DFT-LDA gives orthorhombic zirconium titanium nitride (Zr3TiN2) in Imma (Imm2 order) a near-Fermi-level density of states (DOS, window half-width ≈ 0.4 eV) of 0.527 states/eV per atom and a ΔE vs. Amm2 order of 6.907 meV/atom.